First-principles data

Compound  Space group  Method  Shear modulus [GPa]  Elastic modulus [GPa]
Mg2Sn3Se6S2  P2_13, cubic  r2SCAN+rVV10  22  57
GdCu18In8Ga9O36  P-3m1  r²SCAN  45  122
Cu2SiO3  P6_3/m, hexagonal  r²SCAN  10  28
Ra2Zr6N9  P-1  r²SCAN  64  167
BiIn2O3F3  P-1, triclinic  r²SCAN  44  117
V2O5  C2/m, monoclinic  r2SCAN+D4  38  97
Zr5W3Re4Si6  Amm2, orthorhombic  r²SCAN  137  342
YCI  C2/m, monoclinic  r2SCAN+rVV10  17  43
BaAg2Se2  I4/mmm, tetragonal  r2SCAN+rVV10  23  61
AlIrV2O8  C2/m, monoclinic  r2SCAN+U  64  172
Ni2IrPd7  P4/mmm, tetragonal  r²SCAN  67  181
HfTa3N6  P2_1/m, monoclinic  r²SCAN  150  386